{"compound": "Zn2BeS3(11-20)", "space_group": "#156", "system": "3.7 Å slab", "method": "HSE06@PBE", "theoretical smallest direct gap [eV]": 4.570}
{"compound": "AgHf2N3", "space_group": "R-3m", "system": "(11-20) surface, 9.8 Å film", "method": "DFT (PBE)", "theoretical smallest direct gap [eV]": 1.786}